{"compound": "Na2CoNiO4", "space_group": "Pc", "method": "r²SCAN", "net spin moment [μB/atom]": 0.9}
{"compound": "cubic CaTiO3", "space_group": "Pm-3m", "system": "at 1.5 GPa", "method": "GGA-PBEsol", "cell length a [Å]": 3.839, "volumetric mass density [g/cc]": 3.990, "mean nearest-neighbour (NN) spacing [Å]": 2.078, "shortest Ti–neighbor distance in the first coordination shell [Å]": 1.919, "longest Ti bond length in the first coordination shell [Å]": 1.919, "volumetric change [%]": -0.767, "observed": "CaTiO3 (cubic perovskite, Pm-3m) at ambient pressure: a = 3.897 Å; CaTiO3 (perovskite, Pnma) at ambient pressure: density 4 g/cm³ (approximate)"}
{"compound": "KMnP2S7", "space_group": "C2", "method": "r²SCAN", "remark": "doubtful: it includes the strain energy of another functional's geometry", "formation energy [eV atom⁻¹]": -0.7}
{"compound": "Mg2ZnO3", "space_group": "Immm", "system": "-2% biaxial strain in the (010) plane", "method": "PET-MAD-S 1.6 (machine-learned potential)", "strain energy [meV/atom]": 7.709, "mean in-plane stress σ_∥ (positive = tensile) [GPa]": -6.905}
{"compound": "CsBa2Br5", "space_group": "I4/mcm", "system": "on the lattice of CsPb2Br5", "method": "HSE06@PBE", "theoretical E_g^dir [eV]": 5.408}
{"compound": "tetragonal BTO", "method": "PW91", "min. optical phonon freq. at Γ (imag. as negative) [cm⁻¹]": -135.0}
{"compound": "YScSn", "space_group": "I4/mmm", "method": "LDA", "D(E) averaged from about 0.2 eV below to about 0.2 eV above E_F [states/eV per atom]": 1.316}
{"compound": "Pt2Pd2GeSi3", "space_group": "Pm", "method": "rSCAN", "D(E) averaged from about 0.2 eV below to about 0.2 eV above E_F [states/eV per atom]": 0.253}
{"compound": "MnCoNi6", "space_group": "Pmm2", "method": "GGA-PBEsol", "average volume per atom [Å³ per atom]": 11}
{"compound": "BaFe2S4", "space_group": "P6322", "system": "[11-20] axis strained uniaxially by -2%", "method": "GGA-PBEsol", "average volume per atom [Å³ per atom]": 24}
{"compound": "WMo2N3", "space_group": "P-3m1", "system": "biaxially strained by +1% in the (0001) plane", "method": "GGA-PBEsol", "cell length a [Å]": 2.858, "lattice constant c [Å]": 16.96, "volumetric mass density [g/cc]": 11.57, "mean nearest-neighbour (NN) spacing [Å]": 2.167, "shortest N–neighbor distance in the first coordination shell [Å]": 2.162, "longest N bond length in the first coordination shell [Å]": 2.187}
{"compound": "Li2NbSe2", "space_group": "P-4m2", "method": "GGA-PBEsol", "average volume per atom [Å³ per atom]": 20}